Calculated properties

According to r²SCAN, Hf3NbFe2 (P4/mmm) has a plasma energy of 3.72 eV, an rms Fermi velocity ⟨v_F²⟩^(1/2) of 4.04 ×10⁵ m/s, an electrical resistivity times electron MFP of 15.3 ×10⁻¹⁶ Ω m², a plasma frequency along the direction where it is lowest of 1.71 eV, a largest principal plasma frequency of 4.40 eV and a product of bulk resistivity and mean free path (ρ0λ) along the optimal axis of 11.2 ×10⁻¹⁶ Ω m². According to r²SCAN, CuAu5 (P4/mmm) has a plasma energy of 8.55 eV, an rms Fermi velocity ⟨v_F²⟩^(1/2) of 13.1 ×10⁵ m/s, an electrical resistivity times electron MFP of 9.05 ×10⁻¹⁶ Ω m², a plasma frequency along the direction where it is lowest of 8.47 eV, a largest principal plasma frequency of 8.59 eV and a product of bulk resistivity and mean free path (ρ0λ) along the optimal axis of 8.92 ×10⁻¹⁶ Ω m².